Calculated properties

Compound  Space group  System  Theory  Result
ScZr2Bi  #63  -  r2SCAN meta-GGA  ρ_calc 7.58 g/cm^3; E_coh per atom 4.73 eV atom⁻¹; N(EF) 0.576 per eV per atom
SbSiTe3  #148  -  strained cells' stresses (r2SCAN+rVV10)  AMSET input longitudinal modulus 43 GPa
Nb2Co3Si  P63/mmc  -  r2SCAN meta-GGA  modulus of elasticity in shear 120 GPa; modulus of elasticity in tension 304 GPa
Sc8OsPt2  C2/m  (010) surface  r2SCAN meta-GGA  workfunction 3.54 eV
TiMoB  #63  -  r2SCAN meta-GGA  r.m.s. velocity on the Fermi surface 5.03 10⁵ m/s; ωp,a 5.41 eV; ωp,b 3.07 eV; plasma frequency along the c axis 6.18 eV
KV3O7  Pmmn  -  r2SCAN meta-GGA  E_form -2.58 eV atom⁻¹
Dion–Jacobson layered perovskite CsLaNb2O7  -  -  r2SCAN meta-GGA  optical dielectric constant calculated with r2SCAN 4.28
SrNi2Si2N  #139  -  anisotropic Eliashberg theory in r2SCAN  Tc (anisotropic Eliashberg, r2SCAN, any SOC correction included) 0.0 K
Ta2Fe3Be  #166  -  r2SCAN meta-GGA  incompressibility 198 GPa
PbZrO4  P2/c  -  r2SCAN meta-GGA  E_form -2.32 eV atom⁻¹
TbB2C2  P4/mbm  (001) surface  r2SCAN meta-GGA  γ_surf 1.80 J m-2
In2SnSe  #122  -  r2SCAN+rVV10  volume 32.6 A^3/atom
LuSc3Mn4Si4  #6  -  r2SCAN+rVV10  current spin polarization 0.00 %; r.m.s. velocity on the Fermi surface 1.47 10⁵ m/s; ωp,min over all directions 1.22 eV; product of bulk resistivity and electron mean free path 37.1 10⁻¹⁶ Ω m²; ρ × λ (best axis) 26.6 10⁻¹⁶ Ω m²; ρ × λ (worst-case axis) 49.2 10⁻¹⁶ Ω m²
barium chlorate  #43  -  r2SCANh, of the electrons alone, at long wavelengths  optical birefringence 0.053; refr. index 1.570
TiTa5C3  #12  -  r2SCAN meta-GGA  total magnetic moment per atom 0.00 Bohr magnetons per atom
CaCu4Al8  #139  -  r2SCAN meta-GGA  incompressibility 105 GPa